First-principles data

r²SCAN+U predicts that monoclinic TlCeC2O6 in C2/c, #15 has a distance to the next valence band of its spin of 0.00 eV and a distance to the valence top of the other spin of 2.06 eV.

DFT (r2SCAN) predicts that tetragonal ordered LaMg0.5Zn0.5 in P4/mmm, #123 has a volume of 29 Å³ per atom.

DFT (r2SCAN) predicts that orthorhombic CuBiLa2S5 in Pnma, #62 has an electrons per atom (filled shells, La 5d) of 1.7, an electrons per atom (filled shells, La 4f) of 0.2, a band centre from the valence band top (filled shells, La 4f) of -2.05 eV, an electrons per atom (filled shells, Bi 6s) of 1.9, a band centre from the valence band top (filled shells, Bi 6s) of -10.24 eV and an electrons per atom (filled shells, Bi 6p) of 2.1.

DFT (r2SCAN) predicts that orthorhombic IrLa4Ge3 in Pmm2, #25 has a mean Bader charge (La) of 1.31 e, a mean Bader charge (Ir) of -1.70 e and a mean Bader charge (Ge) of -1.18 e.

DFT (r2SCAN) gives tetragonal GaPt2ScCa in I-4m2, #119 a field gradient Vzz (Ca) of 3.59 ×10²¹ V/m², a field gradient's asymmetry (Ca) of 0.00, a quadrupole coupling size (Ca) of 3.54 MHz, a highest NQR line (Ca) of 0.759 MHz, a field gradient Vzz (Sc) of 2.06 ×10²¹ V/m² and a field gradient's asymmetry (Sc) of 0.00.

r²SCAN+U shifted to the HSE06 gap predicts that Ba2CrO4 in Pnma has a refractive index at long wavelengths of 1.94, an electronic permittivity of 3.78, a refractive index at 589 nm of 1.99, a birefringence at long wavelengths of 0.078, a birefringence at 589 nm of 0.087 and a Abbe number of 26.

DFT (r2SCAN) predicts that orthorhombic MnCr2C2 in Cmcm, #63 has a nearest neighbours (Mn–C) of 1.93 Å and a nearest neighbours (Cr–C) of 1.97 Å.

DFT (r2SCAN) gives tetragonal Al2La5Ge in I4/mcm, #140 an elastic constant (C11) of 86.8 GPa, an elastic constant (C12) of 22.1 GPa, an elastic constant (C13) of 36.4 GPa, an elastic constant (C33) of 56.1 GPa, an elastic constant (C44) of 26.2 GPa and an elastic constant (C66) of 28.0 GPa.

DFT (r2SCAN) gives BaLaIr4Ge4 in P4/mmm a mean Bader basin volume (Ba) of 25.2 Å³, a mean Bader basin volume (La) of 20.6 Å³, a mean Bader basin volume (Ir) of 21.2 Å³ and a mean Bader basin volume (Ge) of 17.2 Å³.

DFT (r2SCAN) predicts that monoclinic ZnAg2La8 in C2/m, #12 (remark: metallic, and in good metals electrons carry most of the heat) has a bulk over shear modulus of 2.35, a longitudinal sound speed of 2.73 km/s, a transverse sound speed of 1.42 km/s, a mean sound speed of 1.59 km/s, a Debye temperature of 150 K and a minimum lattice thermal conductivity of 0.31 W/(m K).

DFT (r2SCAN) gives Hf6NiTe2 in P-62m a field gradient Vzz (Te) of -6.86 ×10²¹ V/m² and a field gradient's asymmetry (Te) of 0.00.

DFT (r2SCAN) gives monoclinic In2Au8Ca in C2/m, #12 a calculated band gap of 0.0 eV.